First-principles data

According to HSE06, an interstitial Pt atom in corundum (Al2O3) (charge +1, spin 1/2, about C1 symmetry, nucleus: O with 3 Al at 1.84 to 2.06 Å and 1 Pt at 2.05 Å, 2.05 Å from the atom with the most spin) has a spin-up minus spin-down p occupation in the atom's PAW sphere of 0.074 electrons. At the HSE06 level, N on O's site next to P on Si's site in HfSiO4 (space group I41/amd) (charge +1, spin 1/2, about Cs symmetry, nucleus: N with 1 P at 1.63 Å and 2 Hf at 2.24 to 2.32 Å, part of the defect and with the most spin) shows a spin-up minus spin-down p occupation in the atom's PAW sphere of 0.532 electrons. According to HSE06, a complex of a Si-on-Al substitution and a Zn-on-Al substitution in wurtzite AlN (charge +1, spin 1/2, about C1 symmetry, nucleus: N with 3 Al at 1.84 to 1.89 Å and 1 Zn at 1.95 Å, 3.28 Å from the atom with the most spin) has a spin-up minus spin-down p occupation in the atom's PAW sphere of 0.042 electrons. At the HSE06 level, a complex of a S-on-O substitution and a Zr-on-Si substitution in quartz (SiO2) (space group P3_221, no. 154) (charge +3, spin 1/2, about C1 symmetry, nucleus: O with 2 Si at 1.62 to 1.63 Å, 2.77 Å from the atom with the most spin) shows a spin-up minus spin-down p occupation in the atom's PAW sphere of 0.028 electrons. According to HSE06, a complex of a Sn-on-Hf substitution and a Ta-on-Hf substitution in monoclinic HfO2 (charge 0, spin 1/2, about C1 symmetry, nucleus: O with 2 Hf at 2.02 to 2.10 Å and 1 Sn at 2.08 Å, 2.08 Å from the atom with the most spin) (remark: this charge is never the stable one) has a spin-up minus spin-down p occupation in the atom's PAW sphere of 0.046 electrons. At the HSE06 level, a complex of a Ge-on-Zr substitution and a Ti-on-Zr substitution in monoclinic ZrO2 (charge +1, spin 1/2, about C1 symmetry, nucleus: O with 1 Ge at 1.88 Å, 2 Zr at 2.26 to 2.77 Å and 1 Ti at 2.44 Å, 2.3 Å from the atom with the most spin) (remark: a lower, rearranged state exists) shows a spin-up minus spin-down p occupation in the atom's PAW sphere of 0.209 electrons. According to HSE06, a Mn-on-Si substitution in sinoite (Si2N2O) (charge 0, spin 3/2, about C1 symmetry, nucleus: N with 2 Si at 1.73 Å and 1 Mn at 1.81 Å, 1.81 Å from the atom with the most spin) has a spin-up minus spin-down p occupation in the atom's PAW sphere of -0.048 electrons. At the HSE06 level, a complex of a C-on-B substitution and a Mg-on-B substitution in zinc-blende BN (charge +1, spin 1/2, about Cs symmetry, nucleus: N with 4 B at 1.55 to 1.57 Å, 2.33 Å from the atom with the most spin) shows a spin-up minus spin-down p occupation in the atom's PAW sphere of 0.057 electrons. At the HSE06 level, an Y-on-Hf substitution in ordered Hf0.5Zr0.5O2 (space group Pc, no. 7) (polar orthorhombic phase, Hf and Zr in alternate (001) planes, charge 0, spin 1/2, about C1 symmetry, nucleus: O with 2 Hf at 2.13 to 2.21 Å, 1 Zr at 2.29 Å and 1 O at 2.36 Å, with the most spin) (remark: a lower, rearranged state exists; the defect's images may have set the spin's place) shows a spin-up minus spin-down p occupation in the atom's PAW sphere of 0.519 electrons. At the HSE06 level, a complex of a Li-on-Mg substitution and a Li-on-Mg substitution in cubic magnesium oxide MgO (space group Fm-3m, no. 225) (charge -1, spin 1/2, about C2v symmetry, nucleus: O with 4 Mg at 2.04 to 2.06 Å and 2 Li at 2.10 to 2.11 Å, 3.12 Å from the atom with the most spin) (remark: HSE06, which gave the structure, may spread the hole too far) shows a spin-up minus spin-down p occupation in the atom's PAW sphere of 0.058 electrons. At the HSE06 level, a complex of a Si-on-Ga substitution and a native N interstitial in wurtzite GaN (space group P6_3mc, no. 186) (charge +1, spin 1/2, about Cs symmetry, nucleus: N with 1 N at 1.35 Å, 1 Si at 1.69 Å and 1 Ga at 1.94 Å, part of the defect, 1.35 Å from the atom with the most spin) shows a spin-up minus spin-down p occupation in the atom's PAW sphere of 0.101 electrons. According to HSE06, La on Zr's site next to N on O's site in ZrSiO4 (space group I41/amd) (charge +1, spin 1/2, about C1 symmetry, nucleus: N with 1 O at 1.37 Å, 1 Si at 1.81 Å, 1 Zr at 2.26 Å and 1 La at 2.64 Å, part of the defect and with the most spin) (remark: a lower, rearranged state exists) has a spin-up minus spin-down p occupation in the atom's PAW sphere of 0.469 electrons. At the HSE06 level, a complex of a N-on-O substitution and a N-on-O substitution in cubic Y2O3 (space group Ia-3, no. 206) (charge +3, spin 1/2, about C1 symmetry, nucleus: O with 4 Y at 2.28 to 2.31 Å, 3.66 Å from the atom with the most spin) shows a spin-up minus spin-down p occupation in the atom's PAW sphere of 0.011 electrons. At the HSE06 level, a complex of a Ge-on-La substitution and a Ge-on-La substitution in hexagonal La2O3 (charge +1, spin 1/2, about C1 symmetry, nucleus: O with 5 La at 2.42 to 2.82 Å, 3.31 Å from the atom with the most spin, mean of 2 alike) (remark: this charge is never the stable one) shows a spin-up minus spin-down p occupation in the atom's PAW sphere of 0.019 electrons. At the HSE06 level, a complex of a N-on-O substitution and a N-on-O substitution in tetragonal GeO2 (charge -1, spin 1/2, about C1 symmetry, nucleus: O with 3 Ge at 1.87 to 1.93 Å, 2.68 Å from the atom with the most spin) shows a spin-up minus spin-down p occupation in the atom's PAW sphere of 0.014 electrons. At the HSE06 level, Al on Si's site next to Mg on Si's site in β-Si3N4 (space group P63/m) (charge 0, spin 1/2, about C1 symmetry, nucleus: N with 2 Si at 1.63 to 1.66 Å and 1 Mg at 1.92 Å, 3.07 Å from the atom with the most spin) shows a spin-up minus spin-down p occupation in the atom's PAW sphere of 0.022 electrons. At the HSE06 level, a complex of a Zn-on-Ga substitution and a Zn-on-Ga substitution in β-Ga2O3 (charge -1, spin 1/2, on the Ga site with 4 O at a mean 1.84 Å and the Ga site with 4 O at a mean 1.84 Å, about Cs symmetry, nucleus: O with 1 Ga at 1.97 Å and 2 Zn at 1.99 Å, with the most spin) shows a spin-up minus spin-down p occupation in the atom's PAW sphere of 0.679 electrons.